Simulation summary

At the r2SCAN ΔSCF on HSE06 geometries level, an O atom (bonded to 2 Si at 1.62 to 1.64 Å with an angle of 144°; 4.1 Å from the defect's centre; 0.6 Å into the amorphous SiO2 from the interface) at a Si vacancy with added H (charge 0; spin moment 1 μB; 3.0 Å into the Si from the interface) in a stack of SiO2 on (001) silicon (model 3) (remark: atoms' shifts narrowly missed their lab check; one small model of the interface; the mean of any spin-split line; atoms move off their sites) shows a XPS binding-energy shift of O 1s from the same atom's defect-free value of 0.02 eV. According to rev-vdW-DF2, CO adsorbed on bare ZrN(100) (coverage 0.73 per nm², intact) (remark: the same calculation in r2SCAN+rVV10 missed its lab check; the program warned about an electronic state) has an adsorbate binding energy Eb (more negative = stronger binding) of -1.06 eV. At the r2SCAN molecular dynamics level, one impact of a neutral 50 eV Ar atom on fluorinated monoclinic HfO2(-111) at a coverage of 18.3 F nm⁻² (incident at 75° from the normal, on a line that passes 0.66 Å from F 1.8 Å above the top and 1.29 Å from F 1.0 Å above the top, slab at 0 K, depths below the host's highest atom, negative above it) (remark: one trajectory, not a mean) shows a slab KE at t = 26 fs of 0.01 eV, a slab KE at t = 30.1 fs of 0.01 eV, a slab KE at t = 46.9 fs of 0.10 eV, a slab KE at t = 54.7 fs of 5.28 eV, a slab KE at t = 61.7 fs of 16.44 eV and a slab KE at t = 77.5 fs of 14.13 eV. According to ωB97M-V//r2SCAN+rVV10, the ligand transfer F* + B(CH3)3 → CH3* + BF(CH3)2, which hands CH3 to a top Li atom (originally bonded to 5 F) on LiF(100) slab (1.18 nm² cell) (remark: not checked against measurements) has an E_ads before reaction (negative = bound) of -0.41 eV. At the HSE06 (partly with r2SCAN force constants) + T-matrix and Boltzmann transport level, a substitutional Al impurity at the Si site in beta-silicon nitride (neutral, 1 unpaired electron, 1e20 defects/cm³, averaged over directions) (remark: the same calculation in r2SCAN missed its lab check; leaves out scattering by the defect's spin or reorientation; this method makes the pure crystal's conductivity far too high) shows a lattice thermal conductivity (LTC) at T = 200 K of 184 W/mK, a lattice thermal conductivity (LTC) at T = 400 K of 92.1 W/mK and a lattice thermal conductivity (LTC) at T = 600 K of 62.0 W/mK. According to LAK on r2SCAN geometries, an O atom (bonded to 1 In and 2 Ga; 3.43 Å from the defect) at an O vacancy (charge 0; the missing O was bonded to 2 In and 1 Ga; nearest metals Ga at 1.7 Å, In at 1.9 Å, In at 2.4 Å, In at 3.0 Å and Ga at 3.1 Å) in a-InGaO (In:Ga = 2:1) (remark: such values missed their lab check; a learned potential made the glass) has a ¹⁷O NMR quadrupolar coupling parameter C_Q of 3.87 MHz. According to r2SCAN + transition-state theory, F_O in amorphous In-Ga-Zn-O (In:Ga:Zn = 2:1:1) (mean over sites) (remark: a learned potential made the glass; not checked against measurements; a lower hop is often missed; one hop doesn't show how mobile it is) has a log10(rate/s⁻¹) of the lowest-barrier F hop to a new site, q = +1, T = 100 °C of -10.6, a log10(rate/s⁻¹) of the lowest-barrier F hop to a new site, q = +1, T = 250 °C of -3.7 and a log10(rate/s⁻¹) of the lowest-barrier F hop to a new site, q = +1, T = 400 °C of 0.1. According to r2SCAN+rVV10//rev-vdW-DF2, MoOI2_ads → MoI2_ads + O_ads on silicon-terminated Mo5Si3(110) (remark: the same calculation in rev-vdW-DF2 missed its lab check; the saddle has no imaginary mode on a rigid slab) has an activation energy from the adsorbed reactant of 0.42 eV. At the LAK on r2SCAN geometries level, an O atom (neighbours Zn at 1.93 Å (which has 4 O), Zn at 2.04 Å (4 O), In at 2.21 Å (5 O), In at 2.47 Å (6 O); 2.46 Å from the defect) at an O vacancy (charge 0; the missing O was bonded to 2 In and 2 Zn; nearest metals Zn at 1.7 Å, In at 1.8 Å, In at 2.1 Å, Zn at 2.3 Å and Zn at 3.0 Å) in a-InZnO (In:Zn = 1:1) (remark: such values missed their lab check; a learned potential made the glass) shows a ¹⁷O NMR quadrupolar coupling parameter C_Q of -2.06 MHz and an asymmetry parameter η of the electric field gradient tensor of 0.25. According to HSE06 on r2SCAN geometries, an In atom (bonded to 6 O; 3.40 Å from the defect) at interstitial H (charge -1; as a hydroxyl; nearest metals Zn at 2.4 Å, In at 2.6 Å, In at 2.7 Å, Ga at 2.9 Å and Zn at 2.9 Å) in In-Ga-Zn oxide (amorphous, 1:1:2 metal atomic ratio) (remark: such values missed their lab check, which had only other elements; a learned potential made the glass; it may ionize in a larger cell; metals trap two of the electrons, and in HSE06 such forms are almost never as stable as charge +1; includes a lasting rearrangement of the glass; the sign means little, as η is near 1) has a quadrupole coupling constant C_Q of ¹¹⁵In of 227 MHz. According to r2SCAN with semicore states, an O atom (bonded to 3 Ga at 1.80 to 1.95 Å) in a-GaZnO (Ga:Zn = 5:1) (defect-free, quenched sample 7) (remark: such values missed their lab check; a learned potential made the glass) has a ¹⁷O NMR quadrupolar coupling parameter C_Q of 5.24 MHz. At the transition-state theory on ωB97M-V//r2SCAN+rVV10 level, the ligand transfer F* + SiBr(CH3)3 → Br* + SiF(CH3)3, which hands Br to a top Si atom (originally bonded to 3 O and 1 F) on alpha-cristobalite SiO2 (101) surface bearing 4.9 F per square nanometre (1.63 nm² cell) (remark: r2SCAN+rVV10 missed its lab check on barriers) shows a common logarithm of the reaction frequency per free site in s⁻¹ at 150 °C, gas supplied at 1 Torr of -17.1, a common logarithm of the reaction frequency per free site in s⁻¹ at 250 °C, gas supplied at 1 Torr of -13.7, a common logarithm of the reaction frequency per free site in s⁻¹ at 350 °C, gas supplied at 1 Torr of -11.4, a log10 k (k in s⁻¹) at 150 °C, starting from the adsorbed state of -10.2, a log10 k (k in s⁻¹) at 250 °C, starting from the adsorbed state of -6.0 and a log10 k (k in s⁻¹) at 350 °C, starting from the adsorbed state of -3.1. At the HSE06 on r2SCAN geometries level, AlP (F-43m) with Be replacing 1.56% of the Al atoms (3.8×10²⁰ cm⁻³) (periodic array of neutral dopants, at the undoped r2SCAN lattice, no spin-orbit coupling) (remark: not checked against measurements) shows a dopant scattering strength for holes 0.12 eV from the band edge at scattering vector 0.50 Å⁻¹, as rms matrix element times cell volume of 33 eV Å³. According to DFT (r2SCAN), an In atom (bonded to 6 O; 3.75 Å from the defect) at an O vacancy (charge +2; the missing O was bonded to 2 In and 1 Ga; nearest metals Ga at 2.0 Å, In at 2.2 Å, In at 2.5 Å, Ga at 3.3 Å and Zn at 3.6 Å) in In-Ga-Zn oxide (amorphous, 2:1:2 metal atomic ratio) (remark: such values missed their lab check, which had only other elements; a learned potential made the glass; includes a lasting rearrangement of the glass) has a quadrupole coupling constant C_Q of ¹¹⁵In of 93 MHz and an asymmetry parameter η of the electric field gradient tensor of 0.36. At the DFT-PBEsol level, one Co atom adsorbed on two Ru monolayers grown pseudomorphically on Rh(111) (remark: not checked against measurements; the added element's arrangement is assumed) shows a lowest-barrier direction's hop activation energy of 0.324 eV. According to harmonic transition-state theory on optB88-vdW//rev-vdW-DF2, the reaction RuO(C6H6)* → Ru(C6H6)* + O* on Ru(10-11) (remark: the same calculation in rev-vdW-DF2 missed its lab check on barriers; an adsorbate's ring lies on the surface, and has nearly left its metal; close to its periodic image, so may depend on the cell's size) has a log10 of the backward rate constant in site⁻¹ s⁻¹ at 300 °C and unit coverages of 8.6.